Computed values

Compound, Symmetry, Theory, Remark, Highest phonon wavenumber at q = 0 (without LO–TO splitting) [cm-1]
KGdPdO3, No. 12, r2SCAN, without LO-TO splitting, 685
ZnVF6, No. 2, r2SCAN+U, without LO-TO splitting, 650